[DFT (PBEsol)] Be1 F6 Na1 Rb2 in Fm-3m (remark: without LO-TO splitting): highest optical phonon frequency at Γ = 429 cm⁻¹
[r2SCAN+D3(BJ)] Au1 H1 Se1 in P-1 (remark: without LO-TO splitting): highest optical phonon frequency at Γ = 4222 cm⁻¹
[DFT (PBEsol)] CdZn3O4 in R-3m (remark: without LO-TO splitting): highest optical phonon frequency at Γ = 501 cm⁻¹
[DFT (PBEsol)] Cd1 Na1 P1 in F-43m (remark: without LO-TO splitting): highest optical phonon frequency at Γ = 256 cm⁻¹